Computed values

compound; system; theory; remark; Zr 3d5/2 core-level shift with respect to the substrate line [eV]; initial-state contribution to the substrate-referenced zirconium 3d5/2 binding-energy shift [eV]; final-state relaxation term in BE(Zr 3d5/2) − BE(substrate Zr 3d5/2) [eV]
ZrO2(-111) (monoclinic, hydroxylated, bridging OH at 4.5 nm⁻²); "surface Zr atom (bonded to 6 O, and to O of the adsorbate; 1.3 Å below the adsorbate-free surface's top heavy atom) beside reacted SOCl2 (split into OS (on O and Zr), HCl (with H from the slab, on Zr) and Cl (on Zr)), coverage 0.75 per nm²"; r2SCAN ΔSCF on r2SCAN+rVV10 geometries; "its lab check passed, but had no case like this; other products may be lower; less sure for a transition metal in a compound"; 0.34; 0.21; 0.13